Task: estimate the RPBE//rev-vdW-DF2 result for AlI(ads) → Al(ads) + I(ads) on NiAl(100) (Al termination) (remark: this method puts whole depositions too far uphill).
Answer: reaction energy (each species adsorbed separately) -0.17 eV